compound, space group, system, functional, remark, result
Ag2BeSnSe4, No. 82, "antisite Be on the Sn sublattice (BeSn), in the growth that favours it most", r²SCAN+rVV10 with HSE06 band edges, further charges may be stable, defect formation energy at mid-gap 1.22 eV
SrCa2P2, No. 164, Mn atom occupying a Ca lattice site (MnCa), r²SCAN+rVV10 with HSE06 band edges, -, number of unpaired electrons (q = +2) 3; number of unpaired electrons (q = +1) 4; number of unpaired electrons (q = 0) 5
Cd2GeSiP4, I-4, "Cd vacancy, site 2c at 0 0.5 0.25", DD-RSH-CAM, further charges may be stable, (+2/+4) thermodynamic transition level above the valence band edge 0.12 eV; (+2/+4) thermodynamic transition level below the conduction band edge 1.97 eV; (-1/+2) thermodynamic transition level above the valence band edge 0.39 eV; (-1/+2) thermodynamic transition level below the conduction band edge 1.70 eV; (-2/-1) thermodynamic transition level above the valence band edge 0.60 eV; (-2/-1) thermodynamic transition level below the conduction band edge 1.49 eV
La3In5, Cmcm, "neutral La vacancy, site 4c at 0 0.14 0.25, La-rich", r2SCAN, -, ΔEf without atomic relaxation 3.09 eV
RuSe2, No. 205, O atom occupying a Se lattice site (OSe), r²SCAN with HSE06 band edges, further charges may be stable, number of unpaired electrons (q = +4) 0.00; number of unpaired electrons (q = +3) 1; number of unpaired electrons (q = 0) 0.00
MgCd4S5, No. 160, "N atom occupying a S lattice site (NS), site 3a at 0 0 0.35, in the growth that favours it most", r²SCAN+rVV10 with HSE06 band edges, further charges may be stable, formation energy E_f of the defect with charge +2 for a Fermi level at the top of the valence band 2.89 eV; formation energy E_f of the defect with charge +1 for a Fermi level at the top of the valence band 3.19 eV; formation energy E_f of the defect with charge 0 for a Fermi level at the top of the valence band 3.32 eV; formation energy E_f of the defect with charge -1 for a Fermi level at the top of the valence band 3.89 eV
Na2MnP2O7, P-1, "(01-1) surface, ending in NaO over O, from the bulk band edges", HSE06, -, EA 1.33 eV
MnNb2Se4, C2/m, "(100) surface, ending in half a plane of Mn over Se", r2SCAN, -, vacuum work function 3.84 eV
(010) FePt2 surface, No. 63, "Fe-terminated, with Pt beneath", r2SCAN, -, vacuum work function 4.79 eV
Be2C, Fm-3m, "interstitial H, in the growth that favours it most", r²SCAN with HSE06 band edges, -, defect formation energy at mid-gap 3.12 eV
HfZrO4, No. 65, interstitial O (O_i), HSE06, -, (-2/0) thermodynamic transition level above the valence band edge 2.28 eV; (-2/0) thermodynamic transition level below the conduction band edge 3.03 eV
β-Ga2O3, C2/m, Be on Ga's site next to C on O's site, r2SCAN, Be_Ga–C_O(+5) has rearranged away from the named sites; Be_Ga–C_O(+5) may not be converged, metastable (+4/+5) thermodynamic transition level above the valence band edge 1.98 eV